DFT results

AlN (P63mc), ordered alloy with Mg on 1 of 8 Al sites, wurtzite structure, neutral Al7MgN8 cell of symmetry P3m1, in shear on (10-10) along [-12-10], other stresses relaxed; DFT (r2SCAN); net magnetisation per cell of 16 atoms at 17.5% shear deformation 0.98 Bohr magnetons; net magnetisation per cell of 16 atoms at 21% shear deformation 0.96 Bohr magnetons; net magnetisation per cell of 16 atoms at 22.8% shear deformation 0.95 Bohr magnetons; net magnetisation per cell of 16 atoms at 24.5% shear deformation 0.94 Bohr magnetons